With PET-OMat-S (machine-learned potential), we obtain for dipotassium sodium aluminum hexafluoride (K2NaAlF6) (Fm-3m) (+3% biaxial strain in the (110) plane) an energy relative to the unstrained structure of 6.398 meV atom⁻¹ and a direction-averaged in-plane stress σip (positive for tension) of 2.276 GPa.
Calculations on a 2D sheet of ordered Mo0.25W0.75Se2 (+3% biaxial strain in its plane) with Stillinger-Weber (force field) yield an energy relative to the unstrained structure of 24.88 meV atom⁻¹ and an average in-plane stress σ2D (+ tensile, − compressive) of 3.991 N/m.
With optB88-vdW, we obtain for ZrPtSi (Pnma) (+1.8% shear strain between [001] and [010]) an energy relative to the unstrained structure of 1.778 meV atom⁻¹ and a shear stress component of 1.882 GPa.
With Stillinger-Weber (force field), we obtain for Hg2SSe (P3m1) (+1% uniaxial strain along [0001]) an energy relative to the unstrained structure of 0.566 meV atom⁻¹ and a longitudinal stress in uniaxial tension (+) or compression (−) of 0.678 GPa.
With MACE-MPA-0 (machine-learned potential), we obtain for manganous sulfide (MnS) (Cmc2_1) (+3% shear strain between [100] and [010]) (remark: doubtful) an energy relative to the unstrained structure of 0.525 meV atom⁻¹ and a shear stress component of 0.244 GPa.
With MACE-MPA-0 (machine-learned potential), we obtain for Mg4ReN4 (P-43m) (+3% biaxial strain in the (001) plane, other dimensions held) an energy relative to the unstrained structure of 13.16 meV atom⁻¹ and a direction-averaged in-plane stress σip (positive for tension) of 4.776 GPa.
Calculations on ordered Cd0.5Zn0.5S (Cm) (+1% uniaxial strain along [001]) with MACE-MPA-0 (machine-learned potential) yield an energy relative to the unstrained structure of 0.470 meV atom⁻¹ and a longitudinal stress in uniaxial tension (+) or compression (−) of 0.660 GPa.
Calculations on In2AlAsSb2 (P3m1) (+1% biaxial strain in the (0001) plane) with r²SCAN yield an energy relative to the unstrained structure of 2.060 meV atom⁻¹ and a direction-averaged in-plane stress σip (positive for tension) of 1.059 GPa.
With PET-OMAD-S (machine-learned potential), we obtain for Rb2Mg8YLuSb8 (C2/m) (-2% biaxial strain in the (001) plane) an energy relative to the unstrained structure of 5.693 meV atom⁻¹ and a direction-averaged in-plane stress σip (positive for tension) of -1.585 GPa.
With PBEsol+D3(BJ), we obtain for ordered Ga0.5Al0.5N (P3m1) (+1% biaxial strain in the (0001) plane) (remark: doubtful: it includes the strain energy of another functional's geometry) an energy relative to the unstrained structure of -5.180 meV atom⁻¹.
Calculations on ordered Ta0.5Nb0.5P (Imm2) (+2% biaxial strain in the (001) plane) with PBEsol yield an energy relative to the unstrained structure of 14.95 meV atom⁻¹ and a direction-averaged in-plane stress σip (positive for tension) of 7.784 GPa.
With PBE+D3, we obtain for InGaSSe (P-6m2) (-2% uniaxial strain along [1-100]) an energy relative to the unstrained structure of 2.422 meV atom⁻¹ and a longitudinal stress in uniaxial tension (+) or compression (−) of -1.423 GPa.
With MACE-MPA-0 (machine-learned potential), we obtain for KIn2CP (P4mm) (-1.5% biaxial strain in the (110) plane) an energy relative to the unstrained structure of 2.172 meV atom⁻¹ and a direction-averaged in-plane stress σip (positive for tension) of -0.819 GPa.
With PBE, we obtain for Sn5STe4 (I4/mmm) (+1.5% uniaxial strain along [001]) an energy relative to the unstrained structure of 2.060 meV atom⁻¹ and a longitudinal stress in uniaxial tension (+) or compression (−) of 1.342 GPa.
With MACE-MPA-0+D3(BJ) (machine-learned potential), we obtain for w-boron nitride (+3% uniaxial strain along [0001], other dimensions held) an energy relative to the unstrained structure of 15.25 meV atom⁻¹ and a longitudinal stress in uniaxial tension (+) or compression (−) of 26.84 GPa.
With SevenNet-l3i5 (machine-learned potential), we obtain for HfZrTiN3 (Imm2) (+1.5% uniaxial strain along [100], other dimensions held) an energy relative to the unstrained structure of 3.080 meV atom⁻¹ and a longitudinal stress in uniaxial tension (+) or compression (−) of 5.782 GPa.